Simulation summary

I3 K1 Sr1 (space group R3c) / r2SCAN / net spin moment 0.0 Bohr magnetons per atom